DFT results

At the RPBE//rev-vdW-DF2 level, CH3O on Mo(321) (supercell area of 1.11 nm²) (remark: the surface itself rearranges; at best metastable in rev-vdW-DF2; a forced packing, past saturation) shows a ΔE_f per adsorbate at θ = 14.4 nm⁻² (ref. CH4(g), H2O(g), H2(g)) of 1.79 eV.

According to optB88-vdW//rev-vdW-DF2, an adlayer of EtCp on Ru(10-11) (1.59 nm² cell) (remark: not checked against measurements) has an adlayer formation energy per adsorbate at 0.6/nm², with gaseous CH4 and H2 as reference states of 4.41 eV, an adlayer formation energy per adsorbate at 1.3/nm², with gaseous CH4 and H2 as reference states of 4.52 eV, an adlayer formation energy per adsorbate at 1.9/nm², with gaseous CH4 and H2 as reference states of 4.60 eV, an adlayer formation energy per adsorbate at 2.5/nm², with gaseous CH4 and H2 as reference states of 4.58 eV, an adlayer formation energy per adsorbate at 3.2/nm², with gaseous CH4 and H2 as reference states of 5.08 eV and an adlayer formation energy per adsorbate at 3.8/nm², with gaseous CH4 and H2 as reference states of 5.35 eV.